First-principles data

| formula | symmetry | system | theory | work function [eV] |
|---|---|---|---|---|
| CaNi4Sb2 | I4/mcm, no. 140 | (100) slab, 7.6 Å thick film | r2SCAN | 4.41 |